DFT results

Crystal & Space group & Case & Functional & Remark & Result \\
\hline
amorphous InGaZnO4 of low density (5.24 g/cm³) & - & O atom (bonded to 1 In and 3 Zn; 2.69 Å from the defect) at an O vacancy holding one H (charge +1; as H on metal; the missing O was bonded to 1 In, 1 Ga and 1 Zn; nearest metals Ga at 1.6 Å, Zn at 2.1 Å, In at 2.5 Å, Zn at 3.0 Å and In at 3.6 Å) & r²SCAN & not checked against measurements; a learned potential made the glass; without the cell's charged background, about 0.2 eV higher per unit of positive charge; with the core hole its sign may differ & initial-state O 1s core-level binding energy shift relative to the O average in the defect-free film 0.40 eV; initial-state chemical shift of the O 1s XPS binding energy from the same atom's defect-free value 0.13 eV \\
amorphous form of In2O3 & - & In atom (bonded to 6 O; 3.22 Å from the defect) at interstitial H (charge +1; as a hydroxyl; nearest metals In at 2.7 Å, In at 2.8 Å, In at 3.1 Å, In at 3.2 Å and In at 3.2 Å) & r²SCAN & such values missed their lab check, which had only other elements; a learned potential made the glass; includes a lasting rearrangement of the glass & ¹¹⁵In quadrupolar coupling constant C_Q -74 MHz; η (EFG) 0.74 \\
β-Si3N4(0001) with 6.0 NH2 and 6.0 NH per nm² & - & Si atom (in C3H7Cl2Si; bonded to C and 2 Cl, and to N of the surface) of the adsorbed product of the step N-H* + Si(nPr)Cl3 → N-Si(nPr)Cl2* + HCl, coverage 0.67 per nm² & r²SCAN ΔSCF on r²SCAN+rVV10 geometries & not checked against measurements; the product may have lower forms & core-level Si 2p3/2 binding-energy shift (relative to Si bonded to C and 3 Cl in gaseous Si(nPr)Cl3) -2.57 eV; initial-state part of the Si 2p3/2 shift (relative to Si bonded to C and 3 Cl in gaseous Si(nPr)Cl3) -1.60 eV; final-state (screening) part of the Si 2p3/2 shift (relative to Si bonded to C and 3 Cl in gaseous Si(nPr)Cl3) -0.97 eV \\
zinc-blende GaAs & F-43m & vacancy of As next to interstitial H, charge -1, spin 1/2, about C1 symmetry, nucleus: Ga with 3 As at 2.48 to 2.50 Å and 1 H at 2.56 Å, with the most spin & PBEsol on HSE06 geometries & this charge is never the stable one; the isotropic part lacks core polarization & gallium-69 contact hyperfine constant 1766 MHz; axial hyperfine coupling constant b of ⁶⁹Ga (with A∥ = a + 2b) 52.4 MHz \\
m-hafnium(IV) oxide & - & F at the O position, charge 0, spin 1/2, on the O site with 3 Hf at a mean 2.08 Å, about C1 symmetry, nucleus: Hf with 7 O at 2.04 to 2.25 Å, 3.53 Å from the atom with the most spin & r²SCAN on HSE06 geometries & hardly checked against measurements for such a metal; the orbital term is left out, and may be large; the isotropic part lacks core polarization & Hf-177 isotropic HFCC 8.97 MHz; dipolar ¹⁷⁷Hf hyperfine coupling constant T (A∥ = a_iso + 2T) -0.34 MHz \\
amorphous In-Ga oxide (In:Ga = 3:1) & - & O atom (bonded to 4 In; 3.74 Å from the defect) at interstitial H (charge -1; as H on metal; nearest metals Ga at 1.7 Å, In at 1.7 Å, Ga at 2.6 Å, In at 2.9 Å and In at 3.4 Å) & HSE06 on r²SCAN geometries & such values missed their lab check; a learned potential made the glass; usually not the lowest form at this charge; includes a lasting rearrangement of the glass; the sign means little, as η is near 1 & ¹⁷O quadrupole coupling C_Q (eQV_zz/h) -1.62 MHz \\
the gas-phase ion-pair formation e⁻ + GeMe3(SiH3) → GeMe2(SiH3)⁺ + CH3⁻ + e⁻ & - & - & B2GP-PLYP-D3(BJ)//ωB97X-D3(BJ) & not checked against measurements & thermodynamic threshold (T = 0 K) 9.76 eV \\
AlN(0001) with 0.75 ML NH2 + 0.25 ML NH3 on the surface Al atoms & - & reaction N-H* + MoCp2H2 → N-MoH(C5H5)2* + H2 (MoCp2H2 = bis(cyclopentadienyl)dihydridomolybdenum), 1.00 nm² of surface per supercell & HSE06-D3(BJ)//r²SCAN+rVV10 & not checked against measurements; other bonds change too; the polar slab has an unscreened field & overall reaction energy, separated reactants to separated products 1.90 eV \\
isolated O⁰–Rh⁰ atom pair & - & lowest-energy state found, with respect to the isolated atoms & scalar-relativistic ωB97M-V & not checked against measurements & interaction potential at an internuclear distance of 0.45 Å 978.3 eV; interaction potential at an internuclear distance of 0.5 Å 723.3 eV; interaction potential at an internuclear distance of 0.6 Å 390.3 eV; interaction potential at an internuclear distance of 0.7 Å 210.8 eV; interaction potential at an internuclear distance of 0.8 Å 116.5 eV; interaction potential at an internuclear distance of 0.9 Å 65.69 eV \\
trilayer slab of one MoS2 layer beneath two WS2 layers with atomic planes in the sequence AbA CaC AbA & - & site letters run upward, cations lowercase and anions uppercase, layers constrained to equal in-plane lattice constants & r²SCAN+rVV10 & not checked against measurements & Γ-point valence band edge referenced to the upper vacuum level -5.453 eV; share of the VBM partial charge density in layer 1 from the bottom 15 %; share of the VBM partial charge density in layer 2 from the bottom 58 %; share of the VBM partial charge density in layer 3 from the bottom 28 %; K-point conduction-band minimum (CBM) measured from the upper-surface vacuum level -4.362 eV; layer 1 contribution to the CBM (layers counted from the bottom) 100 % \\
gaseous MnCl(CO)3 & - & name: tricarbonylchloromanganese & ωB97M-V without VV10//ωB97X-D3(BJ) & not checked against measurements & isotropic static electronic polarizability 13.1 Å3 \\
alpha-quartz SiO2 & P3221 & Ge on Si's site next to P on Si's site, charge 0, spin 1/2, about C1 symmetry, nucleus: O with 1 Si at 1.60 Å and 1 Ge at 1.78 Å, 1.78 Å from the atom with the most spin, the lower in isotropic coupling's size of 2 such & HSE & this charge is never the stable one & Fermi contact hyperfine coupling a_iso of ¹⁷O -66.7 MHz; anisotropic ¹⁷O hyperfine coupling constant b (A∥ = a + 2b) -7.55 MHz; ¹⁷O quadrupole coupling constant -6.11 MHz; quadrupole asymmetry parameter 0.31; N↑ − N↓ in the atom's Voronoi cell 0.046 electrons; local s-channel spin population (PAW-sphere projection) 0.007 electrons \\
cubic lanthanum sesquioxide & Ia-3, No. 206 & Si at the La position, Wyckoff position 24d, 6 O neighbors, mean distance 2.45 Å, chemical potentials referenced to the elemental phases (Δμi = 0) & rev-vdW-DF2 with HSE06 band edges & not checked against measurements & ΔHf (EF = E_VBM + Eg/2) 2.75 eV; ground-state defect charge for EF − EV = Eg/2 1 e \\
interstitial F in amorphous In-Ga-Zn oxide (In:Ga:Zn = 2:1:3) & - & at a site where it rests at charge -1 as a fluoride ion, with F bonded to Zn at 1.94 Å, In at 2.35 Å, Fermi level at the conduction band minimum, against ½F2 & HISS & a learned potential made the glass; not checked against measurements; one site in one model & formation energy at charge -1 -3.44 eV \\
the gas-phase dissociative electron attachment e⁻ + H2CS → HCS + H⁻ & - & - & ωB97M-V//ωB97X-D3(BJ) & not checked against measurements & thermodynamic threshold (T = 0 K) 3.16 eV \\
aqueous half-reaction [MoOF2(OH)(H2O)2] + e⁻ ⇌ [MoF2(OH)3(H2O)]⁻ & - & - & ωB97M-V/C-PCM//B3LYP-D4 with no outer waters and a literature proton hydration energy & the same calculation in ωB97M-V/SMD missed its lab check; a structure keeps a stray imaginary mode & standard reduction potential E° versus the standard hydrogen electrode -0.28 V \\
reaction [Pb(H2O)6]²⁺ + F⁻ ⇌ [PbF(H2O)3]⁺ + 3 H2O in aqueous solution & - & - & PBE0-D3(BJ)/SMD//B3LYP-D4 with 12 explicit outer waters & the same calculation in ωB97M-V/SMD missed its lab check; the method's mean absolute error on like measurements is 2.2 log units & binding constant expressed as log10 K at 25 °C 1.9 \\
CaPtGe2 & Immm & r2SCAN structure, axes a < b < c & r²SCAN with spin–orbit coupling + Boltzmann transport with a constant relaxation time & the same calculation in r2SCAN missed its lab check on Hall coefficients for a constant mean free path; a component's sign depends on the scattering that is assumed; so anisotropic that a polycrystal's value can lie far from the mean & low-field ordinary Hall constant at 295 K for a field applied along the a direction (positive if hole-like) -1.40 ×10⁻¹⁰ m³/C; weak-field ordinary Hall coefficient at 295 K with the magnetic field along the b axis 2.88 ×10⁻¹⁰ m³/C; ordinary weak-field Hall coefficient at 295 K with the field along the c axis (negative for electron-like carriers) 0.959 ×10⁻¹⁰ m³/C; ordinary Hall coefficient R0 in the weak-field limit at 295 K, averaged over directions (negative for electron-like carriers) 0.815 ×10⁻¹⁰ m³/C \\
atomic O adsorbed on Si-terminated tetragonal MoSi2(112) precovered with 14.5 O per nm² & - & 1.24 nm² cell & rev-vdW-DF2 & this method missed its lab check on clean surfaces; the surface itself rearranges; the layer has a lower arrangement that the search missed; may include a further rebuilding of the surface & formation energy ΔEf with respect to gaseous H2O and H2 -0.82 eV; ΔΔE_ads vs. clean surface (positive = weaker binding) 0.07 eV \\
hexagonal Ti2AlN & P63/mmc, No. 194 & - & RPBE + Boltzmann transport & the same calculation in r2SCAN missed its lab check & a-axis electron mean free path at 295 K, ρλ/ρph 7.93 nm; λc at 295 K, electron mean free path from (ρλ)_c/ρph,c 5.74 nm; current-weighted electron mean free path along the a axis at 295 K 8.53 nm; current-weighted electron MFP along c at 295 K 6.52 nm \\
the reaction SiH2I* → SiH2* + I* on Ni/Si-terminated NiSi(010) (axes b < a < c) & - & - & rev-vdW-DF2 & - & r(Si···I) of the scissile bond in the transition structure 2.98 Å; ν_imag of the transition state (magnitude, slab frozen) 103 cm^-1; net Bader charge of the adsorbate at the transition state -0.40 e; ΔZPE‡ (forward) -0.02 eV \\
Sn_3/ML-WSe2 (ML = monolayer) & - & no reaction with the surface & rev-vdW-DF2 & the same calculation in r2SCAN+rVV10 missed its lab check & energy of the heaped or upright form less the flat-lying form 0.05 eV \\
SiB3 & Imma & - & optB88-vdW//rev-vdW-DF2 & not checked against measurements & ΔGf(200 °C), harmonic approximation -0.044 eV per atom; ΔGf(300 °C), harmonic approximation -0.044 eV per atom; ΔGf(400 °C), harmonic approximation -0.044 eV per atom \\
a single Cu adatom on Au(111) & - & - & transition-state theory on RPBE with r²SCAN+rVV10's prefactor & the same calculation in r2SCAN+rVV10 missed its lab check on barriers; only a scale, as the barrier is under 3 kT & single-path hopping rate in the most favourable direction at 250 °C 2.7e+11 s⁻¹; single-path hopping rate in the most favourable direction at 400 °C 4.5e+11 s⁻¹ \\
aqueous conversion of [AsO2(HO2)2(OH)]²⁻ (trigonal bipyramidal, singlet, ligand bound by 2 O, protonated at O ×2) to [AsO2(HO2)(O2)]²⁻ (tetrahedral, singlet, ligand bound by 2 O, protonated at O) & - & balanced by liquid water; ligand, in any protonation state: peroxide & ωB97M-V/SMD//B3LYP-D4 with no outer waters & not checked against measurements & ΔG⦵ at 25 °C 3.0 kJ mol⁻¹ \\
pseudomorphic AlAs on GaAs(001) & - & mean line of the regular As atoms inside the GaAs in a stack & r²SCAN ΔSCF on HSE06 geometries & one small model of the interface & As 3d binding energy relative to gas-phase AsH3 (solid referenced to the GaAs valence band maximum, gas to the vacuum level) -8.27 eV \\
orthorhombic Si2N2O (disilicon dinitride oxide) & Cmc21, No. 36 & Zn at the Si position, total magnetic moment 2 μB for q = 0 and 1 μB for q = -1, metastable configuration at q = -1 & HISS & from an extrapolated curve; such barriers missed their lab check, and real ones can be far lower & height of the crossing point above the initial-state minimum in the configuration coordinate diagram, hole capture at q = -1 0.16 eV \\
pristine NiAl(110) & - & Cl atom (in Cl5Si2; bonded to Si; one of 5 alike) of reacted Si2Cl6 (split into Cl5Si2 (on Ni) and Cl (on Al and Ni)), surface coverage 1.08 nm⁻² & PBEsol ΔSCF on r²SCAN+rVV10 geometries & not checked against measurements; other products may be lower & ΔBE(Cl 2p3/2) vs. Cl bonded to Si in Si2Cl6(g) (adsorbate-free surface work function Φ added) -1.89 eV \\
surface reaction SiF4* → SiF3* + F* on the Si-terminated MnP-type RhSi(011) surface (axes b < a < c) & - & - & rev-vdW-DF2 & - & r(F···Si) of the scissile bond in the transition structure 1.73 Å; ν_imag of the transition state (magnitude, slab frozen) 111 cm^-1; net Bader charge of the adsorbate at the transition state -0.43 e; ΔZPE‡ (forward) -0.04 eV \\
periclase (magnesium monoxide) & - & Ar in an interstitial position & HSE & the carriers may be the host's own; a lower state may be missing; the guest may have taken a host atom's site; this method missed its lab check & highest stable charge state 2 e \\
hexagonal WC (tungsten monocarbide) & P-6m2, No. 187 & randomly distributed Cl_C substitutional defects, 12% of C sites, equivalent to 5.9 per 100 total lattice sites, no thermal vibrations, isotropic average & r²SCAN + Kubo-Greenwood on PBEsol geometries & not checked against measurements; over 15% unsure, as the sampled cells differ & residual resistivity ρ0 97.2 uOhm cm; specific residual resistivity of the defects ρ0/c 17 μΩ cm per % of sites \\
bare Cu(111) slab & - & bis(ethylcyclopentadienyl)ruthenium adsorbed on a full inhibitor layer of acetylacetone (enol) (bound by Hacac → C5H7O2* + ½ H2; 2.7 per nm²), 1.48 nm² of surface per supercell & rev-vdW-DF2//r²SCAN+rVV10 & not checked against measurements & molecular ΔE_ads (negative for binding) -0.61 eV \\